Calculations on Ba₄Sb₃AsO₁₄ [C2/m] with PBEsol yield a mean high-frequency relative permittivity of 4.603 and a direction-averaged n(0) of 2.146.

Calculations on AuBiF₄ [I4₁/amd] with AK13 yield a mean high-frequency relative permittivity of 3.192, a direction-averaged n(0) of 1.786 and an optical birefringence (extraordinary minus ordinary) of 0.003.

Calculations on CsRbBr₂F₂ [I4mm] with PBEsol yield a mean high-frequency relative permittivity of 2.921, a direction-averaged n(0) of 1.709 and an optical birefringence (extraordinary minus ordinary) of 0.433.

Calculations on Cu₂GaAlTe₄ [I4̄] with PBEsol (remark: doubtful) yield a mean high-frequency relative permittivity of 12.16, a mean κ_lat (T = 300 K) of 12.63 W/m-K, a lattice thermal conductivity κ_⊥ (normal to c) at 300 K of 12.64 W/m-K, a c-axis component of the lattice thermal conductivity tensor at 300 K of 12.60 W/m-K, an average κ_L at 300 K (isotopically pure) of 12.91 W/m-K and a direction-averaged n(0) of 3.487.

With PBEsol, we obtain for CdZn4S2Te3 [Cm] (remark: doubtful) a mean high-frequency relative permittivity of 8.123 and a direction-averaged n(0) of 2.850.

With EV93, we obtain for TlCu₂InCl₆ [R3̄] a mean high-frequency relative permittivity of 3.671 and a direction-averaged n(0) of 1.916.

With PBEsol, we obtain for ScKTe₂ [P3̄m1] (remark: doubtful) a mean high-frequency relative permittivity of 8.594, a mean κ_lat (T = 300 K) of 3.120 W/m-K, a lattice thermal conductivity κ_⊥ (normal to c) at 300 K of 3.544 W/m-K, a c-axis component of the lattice thermal conductivity tensor at 300 K of 2.271 W/m-K, an average κ_L at 300 K (isotopically pure) of 3.179 W/m-K and a direction-averaged n(0) of 2.932.

With r²SCAN, we obtain for CaPb₂SnTe₄ [P4/mmm] (+2.4% (001) biaxial strain, out-of-plane dimension fixed) (remark: doubtful) a mean high-frequency relative permittivity of 18.48 and a direction-averaged n(0) of 4.299.

With r²SCAN+D3(BJ)-ATM, we obtain for AgHgPO₄ [Pc] a mean high-frequency relative permittivity of 3.567 and a direction-averaged n(0) of 1.889.

Calculations on In2GaAl2As5 [I-4m2] (on the lattice of In2GaAl2P5) with PBEsol (remark: doubtful) yield a mean high-frequency relative permittivity of 11.02 and a direction-averaged n(0) of 3.320.

With r²SCAN+D4, we obtain for MgZnCdO3 [P1] a mean high-frequency relative permittivity of 4.113 and a direction-averaged n(0) of 2.028.

Calculations on Sr₃PbTe₄ [Pmmm] with GAM yield a mean high-frequency relative permittivity of 7.911 and a direction-averaged n(0) of 2.813.

Calculations on RbLi₂BiBr₅Cl [P1] with r²SCAN yield a mean high-frequency relative permittivity of 3.031 and a direction-averaged n(0) of 1.741.

With PBEsol, we obtain for MgAlGaSnAs4 [I-4] (remark: doubtful) a mean high-frequency relative permittivity of 12.05 and a direction-averaged n(0) of 3.471.

Calculations on Na₂CdGeSe₄ [I4̄2m] with PBEsol (remark: doubtful) yield a mean high-frequency relative permittivity of 7.125 and a direction-averaged n(0) of 2.669.

Calculations on La₂Zr₂O₇ (lanthanum zirconate) [C2/m] with r²SCAN yield a mean high-frequency relative permittivity of 3.599 and a direction-averaged n(0) of 1.897.

Calculations on YGa₃N₄ [Pmm2] with LDA yield a mean high-frequency relative permittivity of 6.750 and a direction-averaged n(0) of 2.598.

In the lab, Ba2MgCl6 (phase not stated) shows a refractive index of 1.726 (at 589 nm, greatest principal value). Calculations on Ba₂MgCl₆ [P6̄2m] with LDA yield a mean high-frequency relative permittivity of 3.595, a direction-averaged n(0) of 1.896 and an optical birefringence (extraordinary minus ordinary) of -0.031.

Calculations on Cs2Ac2SeS3 [Pm] with r²SCAN yield a mean high-frequency relative permittivity of 4.199 and a direction-averaged n(0) of 2.049.

Calculations on LiCdInSe₃ [Cm] (+2.4% (001) biaxial strain, out-of-plane dimension fixed) with PBEsol (remark: doubtful) yield a mean high-frequency relative permittivity of 6.664 and a direction-averaged n(0) of 2.581.

With PBEsol, we obtain for Mg₄Se₃O₅ [R3] a mean high-frequency relative permittivity of 6.445 and a direction-averaged n(0) of 2.539.

Calculations on Rb3ClIBr [Imm2] with r²SCAN+D3(BJ)-ATM yield a mean high-frequency relative permittivity of 2.475 and a direction-averaged n(0) of 1.573.

Calculations on SrInO6I [P312] with LDA yield a mean high-frequency relative permittivity of 3.428, a direction-averaged n(0) of 1.852 and an optical birefringence (extraordinary minus ordinary) of -0.157.

With r²SCAN, we obtain for Th₄N₄Cl₃F [Cm] a mean high-frequency relative permittivity of 4.261 and a direction-averaged n(0) of 2.064.

With PBEsol, we obtain for BaSrAuAs [F4̄3m] (remark: doubtful) a mean high-frequency relative permittivity of 23.26 and a direction-averaged n(0) of 4.823.

Calculations on KAuC₂ [P4/mmm] with PBEsol+D3(BJ) yield a mean high-frequency relative permittivity of 4.113, a direction-averaged n(0) of 2.028 and an optical birefringence (extraordinary minus ordinary) of 0.894.

In experiments on LiHF2 (R-3m), the refractive index is 1.408 (at 589 nm, greatest principal value). With LDA, we obtain for LiHF₂ (lithium hydrogen difluoride) [R3̄m] a mean high-frequency relative permittivity of 1.952, a direction-averaged n(0) of 1.397 and an optical birefringence (extraordinary minus ordinary) of 0.091.

With r²SCAN+D4, we obtain for KLi2PS4 [I-42m] (on the lattice of KLi2AsS4) a mean high-frequency relative permittivity of 3.731, a direction-averaged n(0) of 1.932 and an optical birefringence (extraordinary minus ordinary) of 0.004.

In experiments on unstrained CdSe (hexagonal, 6mm, P63mc), the refractive index is 2.54 (at 1150 nm, uniaxial). In experiments on unstrained CdSe (hexagonal, point group 6mm, P63mc), the thermal conductivity is 6.2 W/(m K) (single crystal, in the basal plane, 293 K) and the thermal conductivity is 6.9 W/(m K) (single crystal, along c, 293 K). In experiments on unstrained CdSe (wurtzite, P63mc), the electronic permittivity is 5.98 (averaged) and the thermal conductivity is 0.09 W/(cm K) (300 K). Calculations on wurtzite cadmium selenide (-0.75% uniaxial deformation along [112̄0]) with r²SCAN (remark: doubtful) yield a mean high-frequency relative permittivity of 6.402, a mean κ_lat (T = 300 K) of 7.827 W/m-K, a lattice thermal conductivity κ_⊥ (normal to c) at 300 K of 7.654 W/m-K, a c-axis component of the lattice thermal conductivity tensor at 300 K of 8.171 W/m-K, an average κ_L at 300 K (isotopically pure) of 8.025 W/m-K and a direction-averaged n(0) of 2.530.

With r²SCAN, we obtain for Li₂AgBiS₄ [I4̄2m] (remark: doubtful) a mean high-frequency relative permittivity of 9.080 and a direction-averaged n(0) of 3.013.

With AM05, we obtain for BaSrMgMoO₆ [F4̄3m] a mean high-frequency relative permittivity of 4.865, a direction-averaged n(0) of 2.206 and an optical birefringence (extraordinary minus ordinary) of 0.000.

As measured, SrO (Fm-3m) has an electronic permittivity of 3.3 (from n squared). As measured, SrO (rock-salt, Fm-3m) has a refractive index of 1.87 (at 589 nm). Calculations on SrO [P63mc] with EV93 yield a mean high-frequency relative permittivity of 3.156, a direction-averaged n(0) of 1.777 and an optical birefringence (extraordinary minus ordinary) of 0.011.